Computed values

The reaction H2(g) + Cl* → H* + HCl(g) (exchange with a surface group; the two bonds swap partners) at a surface Si atom that is rebonded to a step on chlorine-covered silicon (001)-2×1 surface containing rebonded SB steps (4.73 nm² cell) was studied in ωB97M-V//r2SCAN+rVV10 with a CCSD(T) cluster correction (remark: not checked against measurements), where its pre-reaction adsorption energy, negative when bound equals -0.13 eV, its E(separated products) − E(separated reactants) equals 0.68 eV and its reaction energy ΔE, separated reactants → adsorbed products (before desorption) equals 0.71 eV.